Simulation summary

[G0W0@ωB97X-D3(BJ)//ωB97X-D3(BJ)] gaseous CoCp(CO)(N2), name: carbonyl(cyclopentadienyl)(dinitrogen)cobalt (remark: not checked against measurements; a ground state's spin is unsure): vertical ionization energy from occupied level 7 (counted from the HOMO, degenerate levels as one) = 13.3 eV, vertical ionization energy from occupied level 8 (counted from the HOMO, degenerate levels as one) = 13.8 eV, vertical ionization energy from occupied level 9 (counted from the HOMO, degenerate levels as one) = 14.3 eV, vertical ionization energy from occupied level 10 (counted from the HOMO, degenerate levels as one) = 15.2 eV, vertical ionization energy from occupied level 11 (counted from the HOMO, degenerate levels as one) = 15.3 eV, vertical ionization energy from occupied level 12 (counted from the HOMO, degenerate levels as one) = 15.8 eV
[G0W0@ωB97X-D3(BJ)//ωB97X-D3(BJ)] gaseous Ni(OH), name: hydroxonickel (remark: not checked against measurements): vertical ionization energy from occupied level 7 (counted from the HOMO, degenerate levels as one) = 10.1 eV, vertical ionization energy from occupied level 8 (counted from the HOMO, degenerate levels as one) = 10.4 eV, vertical ionization energy from occupied level 9 (counted from the HOMO, degenerate levels as one) = 11.4 eV, vertical ionization energy from occupied level 10 (counted from the HOMO, degenerate levels as one) = 11.9 eV, vertical ionization energy from occupied level 11 (counted from the HOMO, degenerate levels as one) = 12.2 eV, vertical ionization energy from occupied level 12 (counted from the HOMO, degenerate levels as one) = 15.1 eV
[G0W0@ωB97X-D3(BJ)//ωB97X-D3(BJ)] gaseous HfCl4(NHMe2), name: tetrachloro(dimethylamine)hafnium (remark: not checked against measurements): vertical ionization energy from occupied level 7 (counted from the HOMO, degenerate levels as one) = 12.9 eV, vertical ionization energy from occupied level 8 (counted from the HOMO, degenerate levels as one) = 13.8 eV, vertical ionization energy from occupied level 9 (counted from the HOMO, degenerate levels as one) = 14.3 eV, vertical ionization energy from occupied level 10 (counted from the HOMO, degenerate levels as one) = 14.6 eV, vertical ionization energy from occupied level 11 (counted from the HOMO, degenerate levels as one) = 15.1 eV, vertical ionization energy from occupied level 12 (counted from the HOMO, degenerate levels as one) = 16.4 eV
[G0W0@ωB97X-D3(BJ)//ωB97X-D3(BJ)] gaseous IrCp(py), name: (cyclopentadienyl)(pyridine)iridium (remark: not checked against measurements): vertical ionization energy from occupied level 7 (counted from the HOMO, degenerate levels as one) = 11.0 eV, vertical ionization energy from occupied level 8 (counted from the HOMO, degenerate levels as one) = 12.1 eV, vertical ionization energy from occupied level 9 (counted from the HOMO, degenerate levels as one) = 13.3 eV, vertical ionization energy from occupied level 10 (counted from the HOMO, degenerate levels as one) = 13.8 eV, vertical ionization energy from occupied level 11 (counted from the HOMO, degenerate levels as one) = 14.3 eV, vertical ionization energy from occupied level 12 (counted from the HOMO, degenerate levels as one) = 14.4 eV